DFT results

According to r2SCAN+rVV10, the reaction O-H* + Ru(EtCp)2 → O-Ru(EtCp)* + EtCpH (Ru(EtCp)2 = bis(ethylcyclopentadienyl)ruthenium) at a full inhibitor layer of trimethoxy(propyl)silane (bound by Si(nPr)(OMe)3 + H* → SiC5H13O2* + CH4O; 2.8 per nm²), less one molecule per cell, on amorphous SiO2 film surface with an areal OH density of 4.1/nm² (1.45 nm² cell) (remark: one patch of a glass that a learned potential made; the slab has a lower form) has a q_B(reacting O, TS) from Bader charge analysis of -1.45 e, a q_B(reacting H, TS) from Bader charge analysis of 0.43 e, a q_B(reacting Ru, TS) from Bader charge analysis of 0.81 e and a q_B(reacting C, TS) from Bader charge analysis of -0.19 e.